{"formula": "NaAlP₂Se₆", "case": "2D sheet", "xc": "r2SCAN", "E_vac − E_VBM [eV]": 6.45}
{"formula": "americium oxychloride (AmOCl)", "sg": "P4/nmm, tetragonal", "case": "(100) surface plane, 7.9 Å slab", "xc": "HSE06", "E_vac − E_VBM [eV]": 5.52}
{"formula": "InAl₄N₂P₃(112̄0) surface", "sg": "R3m, rhombohedral", "case": "7.3 Å slab", "xc": "SG4", "E_vac − E_VBM [eV]": 5.21}
{"formula": "K₂LiScCl₆(100) surface", "sg": "I4/m, tetragonal", "case": "13.8 Å slab", "xc": "r²SCAN+rVV10", "E_vac − E_VBM [eV]": 7.23}
{"formula": "Tl2HgSe2", "sg": "Pbam", "case": "(010) surface, 22.8 Å film", "xc": "PBEsol", "E_vac − E_VBM [eV]": 5.09}
{"formula": "ZrMoSe4", "sg": "Cm", "case": "sheet, 1 layer", "xc": "LDA", "E_vac − E_VBM [eV]": 5.96}
{"formula": "Ag₂PbBr₄(110) surface", "sg": "C2/m, monoclinic", "case": "12.7 Å slab", "xc": "r2SCAN", "E_vac − E_VBM [eV]": 6.40}
{"formula": "PdN2O6", "case": "neutral N vacancy in a sheet, 36-atom cell", "xc": "PBEsol", "remark": "doubtful", "E_vac − E_VBM [eV]": 6.84}